crystal, symmetry, method, lowest principal value of ρe-ph at 300 K from r2SCAN with any correction for spin-orbit interaction [μΩ·cm]
Ti4C3N, R-3m, r²SCAN, 11.97